Relaxed structures from a DFT study of the ligand transfer F* + Al(C2H5)3 → C2H5* + AlF(C2H5)2, which hands C2H5 to a top La atom (originally bonded to 9 F) on LaF3(0001)

They can include metastable forms and reference structures, such as a clean host or a free molecule. Learned potentials proposed many of the starting structures, and made any amorphous part.

A slab (AlC6F81H15La27), relaxed in r2SCAN+rVV10 with the first 24 atoms held:
130
Lattice="12.3864 0 0 6.1932 10.727 0 0 0 27.5" pbc="T T F"
F 9.851 0.834 6.003
F 6.738 0.966 6.004
F 1.99 1.778 6.003
F 3.66 4.408 6.004
F 12.938 4.535 6
F 8.18 5.353 6.004
F 9.845 7.982 6
F 6.738 8.114 6.003
F 14.376 8.937 6
F 10.323 3.577 6.57
F 16.513 7.152 6.57
F 10.322 10.725 6.57
F 0 0 7.025
F 6.193 3.575 7.03
F 12.386 7.151 7.018
La 8.314 2.275 7.205
La 4.007 2.389 7.205
La 12.455 2.486 7.204
La 14.505 5.848 7.205
La 10.198 5.968 7.205
La 6.259 6.062 7.205
La 8.312 9.424 7.204
La 16.392 9.543 7.204
La 12.455 9.638 7.205
F 2.064 3.576 8.016
F 8.258 7.152 8.018
F 14.45 10.725 8.018
F 2.279 0.902 8.408
F 5.836 1.149 8.432
F 10.464 1.521 8.413
F 8.476 4.478 8.414
F 12.027 4.72 8.409
F 4.267 5.097 8.415
F 14.668 8.056 8.401
F 5.84 8.305 8.405
F 10.458 8.674 8.403
F 8.104 2.143 9.613
F 12.666 2.36 9.607
F 3.986 2.637 9.612
F 14.274 5.741 9.601
F 6.478 5.947 9.601
F 10.217 6.215 9.604
F 8.1 9.311 9.613
F 12.661 9.485 9.603
F 16.398 9.785 9.605
F 4.13 7.144 10.346
F 4.14 0.013 10.363
F 10.31 3.567 10.371
La 2.113 1.211 10.834
La 10.276 1.216 10.845
La 12.365 4.721 10.838
La 4.085 4.791 10.839
La 8.292 4.776 10.844
La 6.18 8.294 10.828
La 14.495 8.343 10.819
La 10.29 8.381 10.821
La 6.193 1.161 10.88
F 6.182 3.58 10.902
F 12.382 7.15 10.978
F 6.196 10.725 10.955
F 14.439 3.578 11.278
F 8.262 7.158 11.273
F 14.443 10.708 11.284
F 14.662 6.159 12.046
F 4.227 2.117 12.084
F 12.085 2.455 12.064
F 8.397 2.581 12.079
F 10.392 5.662 12.054
F 5.898 6.008 12.055
F 16.589 9.251 12.055
F 12.092 9.625 12.052
F 8.5 9.768 12.074
F 8.053 5.038 13.243
F 6.531 8.37 13.231
F 14.225 8.524 13.246
F 10.171 0.89 13.254
F 1.885 1.495 13.254
F 3.975 4.47 13.279
F 12.677 4.829 13.268
F 10.273 8.055 13.251
F 6.484 1.206 13.357
F 4.149 7.167 13.648
F 10.292 3.552 13.681
F 4.14 0.029 13.75
La 12.298 9.529 14.432
La 4.027 2.311 14.509
La 8.368 2.394 14.535
La 12.294 2.47 14.466
La 10.291 5.832 14.455
La 14.583 6.012 14.452
La 6.13 6.056 14.46
La 16.488 9.428 14.463
La 8.365 9.557 14.466
F 6.163 3.556 14.747
F 6.193 10.725 14.686
F 12.39 7.122 14.804
F 14.423 3.608 15.026
F 8.27 7.162 14.993
F 14.424 10.675 14.988
F 8.727 4.503 15.641
F 5.699 8.116 15.649
F 2.479 0.85 15.663
F 10.396 1.72 15.667
F 11.797 4.47 15.686
F 4.183 5.447 15.664
F 14.968 8.013 15.662
F 10.338 8.921 15.664
F 5.643 0.821 15.815
H 4.397 3.552 16.91
H 8.281 1.42 17.046
H 7.665 3.089 17.089
H 12.223 8.854 17.135
H 3.309 2.267 17.447
Al 5.764 1.365 17.572
C 7.613 2.111 17.587
C 4.296 2.715 17.619
H 13.697 9.695 17.661
C 12.722 9.321 17.994
C 11.83 10.417 18.603
H 12.928 8.492 18.678
H 10.807 10.038 18.702
C 8.222 2.284 18.989
H 9.246 2.667 18.959
C 4.297 3.36 19.021
H 5.237 3.881 19.217
H 3.493 4.089 19.152
H 8.242 1.333 19.527
H 7.634 2.978 19.595
H 12.166 10.614 19.629
H 4.178 2.606 19.805

A slab (AlC6F81H15La27), relaxed in r2SCAN+rVV10 with the first 24 atoms held:
130
Lattice="12.3864 0 0 6.1932 10.727 0 0 0 27.5" pbc="T T F"
F 9.851 0.834 6.003
F 6.738 0.966 6.004
F 1.99 1.778 6.003
F 3.66 4.408 6.004
F 12.938 4.535 6
F 8.18 5.353 6.004
F 9.845 7.982 6
F 6.738 8.114 6.003
F 14.376 8.937 6
F 10.323 3.577 6.57
F 16.513 7.152 6.57
F 10.322 10.725 6.57
F 0 0 7.025
F 6.193 3.575 7.03
F 12.386 7.151 7.018
La 8.314 2.275 7.205
La 4.007 2.389 7.205
La 12.455 2.486 7.204
La 14.505 5.848 7.205
La 10.198 5.968 7.205
La 6.259 6.062 7.205
La 8.312 9.424 7.204
La 16.392 9.543 7.204
La 12.455 9.638 7.205
F 2.064 3.575 8.022
F 8.256 7.152 8.026
F 14.451 10.726 8.023
F 2.286 0.906 8.401
F 5.84 1.14 8.43
F 10.455 1.528 8.409
F 8.482 4.482 8.414
F 12.029 4.713 8.409
F 4.261 5.102 8.402
F 14.67 8.061 8.408
F 5.841 8.294 8.406
F 10.455 8.676 8.407
F 8.089 2.16 9.614
F 12.657 2.331 9.603
F 4.012 2.644 9.6
F 14.27 5.746 9.599
F 6.465 5.913 9.603
F 10.232 6.22 9.605
F 8.083 9.333 9.613
F 12.659 9.478 9.612
F 16.422 9.796 9.605
F 4.129 7.15 10.333
F 4.146 0.004 10.351
F 10.314 3.571 10.358
La 2.111 1.194 10.819
La 10.289 1.224 10.845
La 12.367 4.723 10.838
La 4.097 4.802 10.817
La 8.294 4.768 10.847
La 6.177 8.297 10.832
La 14.493 8.343 10.837
La 10.305 8.38 10.836
La 6.198 1.146 10.876
F 6.183 3.57 10.978
F 12.387 7.146 11.005
F 6.196 10.723 11.012
F 2.062 3.571 11.26
F 8.263 7.156 11.266
F 14.455 10.712 11.285
F 4.189 2.082 12.049
F 14.682 6.149 12.041
F 12.1 2.492 12.057
F 8.442 2.556 12.08
F 10.372 5.654 12.058
F 5.914 6.044 12.054
F 16.558 9.227 12.055
F 12.116 9.639 12.075
F 8.525 9.744 12.072
F 10.276 0.885 13.248
F 1.861 1.429 13.241
F 4.019 4.469 13.233
F 6.488 8.451 13.237
F 12.666 4.869 13.264
F 8.029 4.975 13.252
F 10.32 8.043 13.261
F 14.204 8.481 13.278
F 6.444 1.276 13.354
F 4.153 0.007 13.74
F 10.299 3.559 13.684
F 4.16 7.147 13.653
La 4.044 2.312 14.421
La 14.585 6.012 14.448
La 8.364 2.421 14.531
La 12.289 2.458 14.462
La 10.306 5.834 14.463
La 6.123 6.033 14.466
La 16.524 9.42 14.458
La 12.293 9.526 14.499
La 8.363 9.584 14.467
F 0.019 0.001 14.804
F 6.159 3.565 14.794
F 12.4 7.121 14.866
F 8.265 7.162 14.923
F 14.437 10.697 14.911
F 14.433 3.597 14.964
F 4.168 5.339 15.647
F 2.548 0.913 15.655
F 10.387 1.733 15.66
F 8.738 4.503 15.663
F 11.817 4.456 15.682
F 15.062 7.986 15.671
F 5.706 8.075 15.657
F 10.295 8.915 15.67
F 5.564 0.928 15.814
H 13.529 9.127 16.861
H 7.315 2.868 17.006
H 8.5 1.541 17.105
H 11.913 8.83 17.508
Al 6.094 0.696 17.571
C 7.616 1.982 17.591
C 12.788 9.488 17.589
H 9.376 10.338 17.843
H 3.996 2.02 18.16
C 4.5 1.163 18.636
C 3.492 0.018 18.81
H 8.877 3.225 18.901
C 8.063 2.498 18.967
C 13.442 9.266 18.971
H 14.365 9.845 19.069
H 13.698 8.219 19.155
H 2.585 0.324 19.34
H 10.123 9.915 19.372
H 7.235 2.978 19.492
H 4.792 1.543 19.623
H 8.41 1.679 19.603
H 12.779 9.581 19.782

A slab (AlC6F81H15La27), relaxed in r2SCAN+rVV10 with the first 24 atoms held:
130
Lattice="12.3864 0 0 6.1932 10.727 0 0 0 27.5" pbc="T T F"
F 9.851 0.834 6.003
F 6.738 0.966 6.004
F 1.99 1.778 6.003
F 3.66 4.408 6.004
F 12.938 4.535 6
F 8.18 5.353 6.004
F 9.845 7.982 6
F 6.738 8.114 6.003
F 14.376 8.937 6
F 10.323 3.577 6.57
F 16.513 7.152 6.57
F 10.322 10.725 6.57
F 0 0 7.025
F 6.193 3.575 7.03
F 12.386 7.151 7.018
La 8.314 2.275 7.205
La 4.007 2.389 7.205
La 12.455 2.486 7.204
La 14.505 5.848 7.205
La 10.198 5.968 7.205
La 6.259 6.062 7.205
La 8.312 9.424 7.204
La 16.392 9.543 7.204
La 12.455 9.638 7.205
F 14.447 3.583 8.009
F 8.264 7.149 8.009
F 14.448 10.721 8.009
F 2.251 0.9 8.401
F 5.833 1.153 8.422
F 10.481 1.497 8.398
F 8.467 4.478 8.422
F 12.027 4.729 8.404
F 4.277 5.095 8.432
F 14.668 8.051 8.409
F 5.844 8.327 8.403
F 10.468 8.679 8.41
F 8.162 2.098 9.598
F 12.652 2.406 9.607
F 3.927 2.608 9.602
F 14.278 5.756 9.617
F 6.491 6.024 9.607
F 10.231 6.212 9.612
F 8.142 9.292 9.607
F 12.651 9.493 9.611
F 16.361 9.752 9.623
F 4.126 0.032 10.424
F 10.297 3.567 10.392
F 4.156 7.129 10.41
F 6.2 3.578 10.611
F 12.375 -0.001 10.764
La 2.086 1.228 10.82
La 6.209 1.166 10.842
La 10.276 1.208 10.815
La 12.356 4.723 10.824
La 8.276 4.802 10.839
La 6.211 8.299 10.824
La 14.508 8.344 10.834
La 10.298 8.392 10.84
La 4.102 4.762 10.867
F 12.389 7.151 10.981
F 14.428 3.611 11.242
F 8.296 7.153 11.237
F 14.439 10.696 11.237
F 4.363 2.267 12.07
F 12.081 2.38 12.078
F 8.292 2.666 12.064
F 10.426 5.645 12.074
F 5.943 5.83 12.095
F 14.684 6.219 12.087
F 16.678 9.215 12.116
F 12.079 9.598 12.071
F 8.376 9.801 12.077
F 9.855 0.836 13.155
F 2.001 1.766 13.159
F 6.733 8.081 13.174
F 6.534 1.144 13.278
F 3.893 4.532 13.346
F 12.702 4.813 13.287
F 8.149 5.097 13.301
F 10.19 8.056 13.288
F 14.274 8.588 13.308
F 4.012 0.056 13.68
F 10.34 3.452 13.706
F 4.255 7.167 13.863
F 12.38 0.02 14.042
La 4.032 2.322 14.485
La 8.362 2.33 14.469
La 12.428 2.438 14.486
La 10.33 5.758 14.464
La 6.264 6.074 14.521
La 14.551 6.067 14.459
La 8.282 9.49 14.485
La 16.441 9.545 14.504
La 12.206 9.643 14.458
F 6.191 3.602 14.627
F 12.371 7.158 14.801
F 14.456 3.682 15.129
F 8.372 7.094 15.126
F 14.344 10.702 15.143
F 2.125 0.946 15.543
F 10.505 1.375 15.54
F 5.989 8.529 15.535
F 5.536 0.93 15.641
F 8.799 4.303 15.678
F 11.804 4.414 15.712
F 15.055 8.012 15.734
F 10.298 9.058 15.714
F 4.17 5.294 15.809
H 6.784 2.838 17.112
H 7.226 5.381 17.073
H 13.933 6.325 17.125
H 6.439 6.968 17.107
H 4.172 2.474 17.216
Al 4.625 5.088 17.58
C 6.426 5.964 17.556
H 14.032 4.64 17.67
C 4.758 3.12 17.893
C 6.192 2.581 17.998
C 14.152 5.681 17.987
H 6.237 1.496 18.118
C 15.549 5.99 18.552
H 15.681 7.076 18.606
H 13.341 5.888 18.691
H 4.249 2.936 18.85
H 6.713 3.031 18.845
C 6.839 6.155 19.032
H 7.828 6.609 19.138
H 6.865 5.203 19.57
H 15.588 5.644 19.593
H 6.127 6.798 19.557

A slab (C2F80H5La27), relaxed in r2SCAN+rVV10 with the first 24 atoms held:
114
Lattice="12.3864 0 0 6.1932 10.727 0 0 0 27.5" pbc="T T F"
F 9.851 0.834 6.003
F 6.738 0.966 6.004
F 1.99 1.778 6.003
F 3.66 4.408 6.004
F 12.938 4.535 6
F 8.18 5.353 6.004
F 9.845 7.982 6
F 6.738 8.114 6.003
F 14.376 8.937 6
F 10.323 3.577 6.57
F 16.513 7.152 6.57
F 10.322 10.725 6.57
F 0 0 7.025
F 6.193 3.575 7.03
F 12.386 7.151 7.018
La 8.314 2.275 7.205
La 4.007 2.389 7.205
La 12.455 2.486 7.204
La 14.505 5.848 7.205
La 10.198 5.968 7.205
La 6.259 6.062 7.205
La 8.312 9.424 7.204
La 16.392 9.543 7.204
La 12.455 9.638 7.205
F 8.259 0 8.014
F 2.064 3.575 8.012
F 8.257 7.152 8.013
F 2.277 0.901 8.412
F 5.833 1.152 8.414
F 10.469 1.518 8.409
F 8.472 4.478 8.411
F 12.03 4.729 8.408
F 4.273 5.093 8.42
F 14.659 8.055 8.409
F 5.836 8.307 8.409
F 10.466 8.674 8.413
F 8.108 2.141 9.604
F 12.671 2.37 9.607
F 3.988 2.633 9.61
F 14.295 5.718 9.607
F 6.481 5.953 9.604
F 10.195 6.213 9.604
F 8.103 9.301 9.608
F 12.667 9.523 9.608
F 16.389 9.783 9.613
F 4.129 0.006 10.38
F 10.319 3.577 10.361
F 4.126 7.145 10.357
La 6.189 1.149 10.842
La 2.107 1.211 10.842
La 10.283 1.223 10.832
La 12.375 4.723 10.835
La 4.09 4.79 10.849
La 8.3 4.79 10.834
La 6.183 8.296 10.834
La 10.285 8.374 10.841
La 14.494 8.357 10.837
F 12.382 0 10.928
F 6.195 3.58 10.894
F 12.388 7.15 10.917
F 14.446 3.579 11.298
F 8.256 7.156 11.276
F 14.454 10.723 11.279
F 4.237 2.144 12.072
F 12.091 2.443 12.059
F 8.437 2.607 12.058
F 10.417 5.689 12.057
F 5.889 6.013 12.058
F 14.657 6.182 12.062
F 16.606 9.227 12.076
F 12.096 9.581 12.064
F 8.45 9.759 12.067
F 8.083 5.068 13.248
F 10.171 0.888 13.253
F 6.54 1.183 13.252
F 1.878 1.469 13.258
F 3.989 4.512 13.321
F 12.691 4.809 13.259
F 10.177 8.05 13.271
F 6.525 8.355 13.256
F 14.262 8.598 13.267
F 4.126 0.012 13.677
F 10.309 3.567 13.663
F 4.131 7.128 13.735
La 4.081 2.28 14.49
La 8.373 2.386 14.462
La 12.295 2.471 14.459
La 10.272 5.836 14.463
La 6.118 6.04 14.466
La 14.556 5.985 14.468
La 16.475 9.42 14.477
La 8.372 9.557 14.471
La 12.302 9.625 14.469
F 6.209 3.576 14.64
F 12.383 0.003 14.712
F 12.373 7.149 14.75
F 14.415 3.591 15.014
F 8.26 7.15 15.058
F 14.452 10.717 15.053
F 2.533 0.857 15.68
F 5.678 0.956 15.667
F 10.371 1.769 15.671
F 8.721 4.411 15.664
F 11.817 4.499 15.678
F 14.931 8.013 15.686
F 5.672 8.121 15.674
F 10.368 8.966 15.685
C 4.202 5.323 16.407
H 5.195 3.398 16.846
H 15.711 5.842 16.841
H 4.995 5.966 16.839
H 3.415 3.341 16.957
C 4.301 3.968 17.13
H 4.36 4.054 18.22

A slab (AlC6F81H15La27), relaxed in r2SCAN+rVV10 with the first 24 atoms held:
130
Lattice="12.3864 0 0 6.1932 10.727 0 0 0 27.5" pbc="T T F"
F 9.851 0.834 6.003
F 6.738 0.966 6.004
F 1.99 1.778 6.003
F 3.66 4.408 6.004
F 12.938 4.535 6
F 8.18 5.353 6.004
F 9.845 7.982 6
F 6.738 8.114 6.003
F 14.376 8.937 6
F 10.323 3.577 6.57
F 16.513 7.152 6.57
F 10.322 10.725 6.57
F 0 0 7.025
F 6.193 3.575 7.03
F 12.386 7.151 7.018
La 8.314 2.275 7.205
La 4.007 2.389 7.205
La 12.455 2.486 7.204
La 14.505 5.848 7.205
La 10.198 5.968 7.205
La 6.259 6.062 7.205
La 8.312 9.424 7.204
La 16.392 9.543 7.204
La 12.455 9.638 7.205
F 8.255 0 8.023
F 2.068 3.577 8.021
F 8.257 7.149 8.021
F 2.282 0.909 8.424
F 5.833 1.138 8.412
F 10.461 1.524 8.412
F 8.487 4.483 8.412
F 12.033 4.72 8.405
F 4.262 5.102 8.411
F 14.664 8.063 8.403
F 5.838 8.297 8.404
F 10.46 8.674 8.401
F 8.082 2.167 9.603
F 12.668 2.359 9.61
F 4.031 2.646 9.615
F 14.272 5.749 9.606
F 6.47 5.916 9.598
F 10.232 6.219 9.604
F 8.096 9.301 9.603
F 12.649 9.486 9.617
F 16.407 9.79 9.603
F 4.132 7.152 10.337
F 4.118 0.012 10.352
F 10.326 3.57 10.359
La 6.171 1.158 10.842
La 10.296 1.22 10.843
La 12.373 4.724 10.838
La 4.105 4.803 10.836
La 8.304 4.775 10.839
La 6.184 8.299 10.822
La 10.292 8.383 10.824
La 14.501 8.352 10.83
La 2.104 1.219 10.871
F 6.195 3.579 10.985
F 12.388 7.159 11.01
F 6.201 10.722 10.955
F 2.073 3.589 11.286
F 8.262 7.15 11.262
F 14.441 10.724 11.27
F 5.914 6.053 12.041
F 4.19 2.096 12.084
F 12.134 2.449 12.069
F 8.479 2.581 12.053
F 10.377 5.662 12.054
F 14.69 6.157 12.056
F 16.594 9.253 12.056
F 8.482 9.745 12.062
F 12.053 9.663 12.079
F 10.223 0.89 13.248
F 12.68 4.864 13.243
F 6.523 8.375 13.24
F 14.222 8.571 13.238
F 6.466 1.309 13.272
F 1.873 1.407 13.32
F 4.116 4.482 13.275
F 8.037 4.963 13.266
F 10.202 8.047 13.25
F 10.35 3.563 13.664
F 16.501 7.177 13.651
F 4.087 0.029 13.78
La 6.082 6.047 14.448
La 4.166 2.319 14.51
La 8.386 2.428 14.46
La 12.315 2.453 14.503
La 10.311 5.829 14.457
La 14.545 6.022 14.456
La 16.475 9.435 14.469
La 8.358 9.481 14.453
La 12.294 9.615 14.47
F 6.212 3.594 14.848
F 12.379 7.163 14.781
F 6.206 10.702 14.757
F 2.087 3.59 14.927
F 8.249 0.006 14.965
F 8.253 7.108 14.979
F 10.342 1.766 15.649
F 5.654 8.082 15.645
F 5.692 0.885 15.684
F 8.819 4.417 15.681
F 11.888 4.534 15.655
F 4.138 5.452 15.665
F 14.919 8.047 15.66
F 10.358 8.903 15.664
F 2.456 0.869 15.782
H 3.675 3.605 16.965
H 7.412 9.539 16.985
H 12.533 2.761 17.177
H 4.83 2.31 17.315
H 11.715 0.282 17.4
H 8.576 8.307 17.507
Al 2.409 1.348 17.569
C 3.855 2.728 17.603
C 8.049 9.211 17.826
C 12.95 2.03 17.888
H 10.026 10.061 18.084
C 11.892 0.97 18.232
C 8.994 10.308 18.359
H 10.924 1.407 18.493
H 7.312 8.902 18.569
H 13.081 2.674 18.773
C 3.993 3.259 19.045
H 12.22 0.359 19.076
H 4.784 4.008 19.144
H 3.066 3.727 19.387
H 8.978 10.301 19.452
H 4.223 2.452 19.745
